* ordered W0.5Mo0.5N (space group R3, no. 146): PBEsol a-axis lattice constant 4.899 Å, lattice constant c 17.07 Å, D_calc 12.97 g/cm^3, mean distance to the closest neighbouring atom 2.159 Å, average distance between Mo and its 6 nearest neighbours 2.172 Å
* C2 N1 Nb1 W2 (space group P3m1, no. 156), O dopant on a N site (O_N), substituted fraction x = 1/4: LDA a-axis lattice constant 2.903 Å, lattice constant c 8.518 Å, mean dopant–neighbour distance over the 6 closest atoms 2.224 Å, relative variation of the volume per atom 0.226 %
* ordered In0.5Ga0.25Al0.25P (space group R3m, no. 160): r²SCAN a-axis lattice constant 4.017 Å, lattice constant c 39.47 Å
* ordered Ge0.75Si0.25 (space group P-1, no. 2): r²SCAN a-axis lattice constant 3.966 Å, lattice parameter b 6.860 Å, lattice constant c 6.867 Å
* hexagonal Ge2Sb2Te5 (space group P-3m1), P substituting for Te (next to 3 Sb), 20% P: rev-vdW-DF2 a-axis lattice constant 4.127 Å, lattice constant c 16.91 Å, mean dopant–neighbour distance over the 3 closest atoms 2.711 Å, relative variation of the volume per atom -8.063 %
* Hf1 O4 W1 (space group P4/mmm, no. 123): PBE a-axis lattice constant 3.576 Å, lattice constant c 4.926 Å
* Al1 Cu1 Se4 Si1 (space group I-4, no. 82): PBE a-axis lattice constant 5.519 Å, lattice constant c 10.71 Å
* C4 Hf6 N3 Zr1 (space group R3m, no. 160): PBEsol a-axis lattice constant 3.237 Å, lattice constant c 55.34 Å
* As4 B1 V1 Zn2 (space group I-4, no. 82), Si dopant on a B site (Si_B), substituted fraction x = 1/4: PBEsol a-axis lattice constant 5.405 Å, lattice constant c 10.91 Å, mean dopant–neighbour distance over the 4 closest atoms 2.355 Å, relative variation of the volume per atom 2.534 %
* boron nitride (BN) (space group Cmc21, no. 36), ε_biaxial = -3%, strain plane (10-10): PBEsol a-axis lattice constant 2.466 Å, lattice parameter b 4.434 Å, lattice constant c 4.079 Å
* Pb2 Pd1 (space group I4/mcm, no. 140), Pt dopant on a Pd site (Pt_Pd), doped with 12.5% platinum: r²SCAN a-axis lattice constant 6.946 Å, lattice constant c 5.904 Å, mean dopant–neighbour distance over the 10 closest atoms 2.977 Å, relative variation of the volume per atom 0.127 %
* Mg1 O6 Zn5 (space group P3m1, no. 156), Ga dopant on a Zn site (Ga_Zn) (site 4 of 5), doped with 6.67% gallium: PBEsol a-axis lattice constant 3.252 Å, lattice constant c 15.65 Å, mean dopant–neighbour distance over the 4 closest atoms 1.888 Å, relative variation of the volume per atom 0.666 %
* ordered Hf0.75Ti0.25N (space group R-3m, no. 166), C dopant on a N site (C_N) (next to 6 Hf), doped with 25% carbon: PBE a-axis lattice constant 3.199 Å, lattice constant c 31.02 Å, mean dopant–neighbour distance over the 6 closest atoms 2.271 Å, relative variation of the volume per atom 1.996 %
* Ba3SrNb2O9 (space group P-3m1), Ge substituting for Nb, 1 in 4: PBE a-axis lattice constant 5.975 Å, lattice constant c 7.671 Å, mean dopant–neighbour distance over the 3 closest atoms 1.868 Å, relative variation of the volume per atom -2.135 %
* tantalum (Ta) (space group Im-3m, no. 229): r²SCAN a-axis lattice constant 3.311 Å; vs experimental value: a = 3.3 Å (bcc, 298 K)
* ordered In0.75Ga0.25P0.75As0.25 (space group Cm, no. 8), Cd dopant on an In site (Cd_In) (site 2 of 3), substituted fraction x = 1/12: r²SCAN a-axis lattice constant 15.32 Å, lattice parameter b 4.116 Å, lattice constant c 7.132 Å, mean dopant–neighbour distance over the 4 closest atoms 2.553 Å, relative variation of the volume per atom -0.179 %